Calculated properties

Crystal; Case; Functional; Remark; Number of contacts from film N to electrode W, normalized by interface area [per nm²]; Shortest N(film)–W(electrode) distance [Å]; Average length of interfacial contacts between N atoms of the film and W atoms of the electrode [Å]; Number of contacts from film O to electrode W, normalized by interface area [per nm²]; Shortest O(film)–W(electrode) distance [Å]; Average length of interfacial contacts between O atoms of the film and W atoms of the electrode [Å]
zero-bias MIM junction of FE ZrO2(001) (Pca2_1) with W(110) on both sides; 8 cation planes thick, bcc W strained to fit the film, abrupt single-domain model, polarization counted from cubic fluorite, with 1/2 N added for each outermost cation at its top interface, polarized toward the top interface, at the interface that the polarization points toward; r2SCAN+rVV10; "not checked against measurements; the film reconstructed here"; 11.3; 2.00; 2.11; 10.0; 2.04; 2.16